Computed values

| formula | space group | theory | result |
|---|---|---|---|
| Dy3GaTe2 | Immm | r²SCAN | G 36 GPa; Young modulus 91 GPa |
| Sc6Se5 | C2/m | r²SCAN | G 38 GPa; Young modulus 98 GPa |
| Cu2MgSiSe2S2 | C2 | r²SCAN | electronic contribution to the dielectric constant 6.59; lowest optical phonon frequency ω_opt(Γ) 73 cm⁻¹; maximum zone-center phonon frequency with LO-TO splitting 514 cm⁻¹; reciprocal effective permittivity for polarons (1/ε∞ − 1/ε0) 0.0376 |
| Sr₂P₂Se₆ | P2₁/c | r2SCAN+rVV10 | r2SCAN-BTE phonon thermal conductivity at 300 K, maximised over all directions 1.56 W m⁻¹ K⁻¹ |